Calculated properties

We ran DFT (r2SCAN) on HfCdAs$_{2}$ (hafnium cadmium arsenide) (No. 115) and found that its bulk modulus is 63 GPa.